First-principles data

2×1-reconstructed Ge(100) with OH and H sharing each dimer and no alternation of the OH side along the row, reaction O-H* + Ta(NMe2)5 → O-Ta(NMe2)4* + HNMe2 (first ligand exchange), 1.28 nm² supercell; transition-state theory on r2SCAN+rVV10 (remark: this method missed its lab check on barriers); log10 k_ads→TS (k in s⁻¹) at 100 °C 11.8; log10 k_ads→TS (k in s⁻¹) at 200 °C 11.9; log10 k_ads→TS (k in s⁻¹) at 300 °C 12.0; log10 k_ads→TS (k in s⁻¹) at 400 °C 12.0
OH-terminated α-cristobalite SiO₂(101), 4.9 single SiOH/nm², reaction Hf-O-H* + ZrCl4 → Hf-O-ZrCl3* + HCl (next cycle's ligand exchange; following O-H* + HfCl4 → O-HfCl3* + HCl and then O-HfCl3* + H2O → O-HfCl2(OH)* + HCl and then O-HfCl2(OH)* + H2O → O-HfCl(OH)2* + HCl and then O-HfCl(OH)2* + H2O → O-Hf(OH)3* + HCl; the grafted Hf is bonded to one O and one OH of the surface), 1.63 nm² supercell; transition-state theory on rev-vdW-DF2//r2SCAN+rVV10 (remark: r2SCAN+rVV10 missed its lab check on barriers; a lower path may exist; the products lie above the transition state); log10 k_ads→TS (k in s⁻¹) at 100 °C -0.2; log10 k_ads→TS (k in s⁻¹) at 200 °C 2.5; log10 k_ads→TS (k in s⁻¹) at 300 °C 4.3; log10 k_ads→TS (k in s⁻¹) at 400 °C 5.6
Si(100)-(2×1) with a monolayer of hydrogen (one H on every dimerized Si), reaction Si-H* + BCl3 → Si-Cl* + BHCl2 (ligand's swap with surface hydrogen), cell area 1.18 nm²; transition-state theory on rev-vdW-DF2//r2SCAN+rVV10 (remark: not checked against measurements); log10 surface reaction rate constant (s⁻¹, from the adsorbed state, 300 °C) 6.8; log10 surface reaction rate constant (s⁻¹, from the adsorbed state, 400 °C) 7.5
bare GaAs(111)A-(2×2), reaction Ga(C2H5)3(g) → Ga(C2H5)2* + C2H5* (dissociative adsorption; Ga(C2H5)2 goes to the As atom and C2H5 to the Ga atom) at two bonded surface atoms (bare Ga and bare As), 1.66 nm² supercell; transition-state theory on ωB97M-V//r2SCAN+rVV10 (remark: r2SCAN+rVV10 missed its lab check on barriers); log10 k_ads→TS (k in s⁻¹) at 400 °C 10.6; log10 k_ads→TS (k in s⁻¹) at 550 °C 10.8; log10 k_ads→TS (k in s⁻¹) at 700 °C 11.0
hydroxylated monoclinic HfO₂(001), with 7.6 bridging OH per nm², reaction O-H* + O-Sn(NMe2)3* → (O)2Sn(NMe2)2* + HNMe2 (later ligand exchange; following O-H* + Sn(NMe2)4 → O-Sn(NMe2)3* + HNMe2; the grafted Sn is bonded to two O and one OH of the surface), cell area 1.06 nm²; transition-state theory on rev-vdW-DF2//r2SCAN+rVV10 (remark: r2SCAN+rVV10 missed its lab check on barriers; the products lie above the transition state); log10 of the first-order rate constant for barrier crossing in 1/s at 100 °C 8.7; log10 of the first-order rate constant for barrier crossing in 1/s at 200 °C 9.5; log10 of the first-order rate constant for barrier crossing in 1/s at 300 °C 10.1; log10 of the first-order rate constant for barrier crossing in 1/s at 400 °C 10.4
amorphous Si3N4 with 4.3 NH2 and 4.3 NH per nm², etch step (*N)3Si(NH2) + HF(g) + NH3(g) → (*N)3SiF + NH3(g) + NH3(g) (HF replacing NH2, with NH3 as the proton's relay), at the Si that starts bonded to N at 1.72, N at 1.75, N at 1.77 and N at 1.77 Å, whose 1.72 Å bond breaks, 1.16 nm² cell; transition-state theory on HSE06-D3(BJ)//r2SCAN+rVV10 (remark: r2SCAN+rVV10 missed its lab check on barriers; its edge-sharing tetrahedra may be unusually reactive; one patch of a glass that a learned potential made; one site of one small amorphous model; the barrier may be largely the molecule's release from another site; the surface is metastable, as it has a lower form); log10 of the elementary-step rate constant in s⁻¹ from the adsorbed state at T = 25 °C -11.6
otherwise H-passivated 3C-SiC(001)-2×1, reaction H2O(g) → OH* + H* (dissociative adsorption) at the two atoms of one dimer (bare Si and bare Si), 1.52 nm² supercell; transition-state theory on r2SCAN+rVV10 (remark: this method missed its lab check on barriers); log10 k_ads→TS (k in s⁻¹) at 1100 °C 12.3; log10 k_ads→TS (k in s⁻¹) at 1350 °C 12.5; log10 k_ads→TS (k in s⁻¹) at 1600 °C 12.6